DFT results

RPBE predicts that the (001) surface of tungsten silicide WSi in No. 129 (remark: on (001), C nearest to Si and W, O to Si) has a dissociative adsorption barrier of gas-phase CO (RPBE) of 0.26 eV.
RPBE predicts that the (100) surface of Mn-Ni-Ga compound Mn2Ni3Ga in No. 12 (remark: on (100), next to Mn and Ni) has a dissociative adsorption barrier of gas-phase CO (RPBE) of 1.01 eV, a ΔE‡(CO* dissociation, RPBE) of 2.21 eV, a DFT-RPBE transition state energy for dissociative chemisorption of CO of 1.01 eV and a RPBE energy of CO fragments coadsorbed on neighboring sites of -0.94 eV.
RPBE gives the (001) surface of tungsten rhenium gallium silicide WRe5Ga6Si6 in No. 25 (remark: on the second side of (001), nearest to Ga) a dissociative adsorption barrier of gas-phase CO (RPBE) of 0.82 eV, a ΔE‡(CO* dissociation, RPBE) of 1.09 eV, a DFT-RPBE transition state energy for dissociative chemisorption of CO of 0.82 eV and a RPBE energy of CO fragments coadsorbed on neighboring sites of 0.20 eV.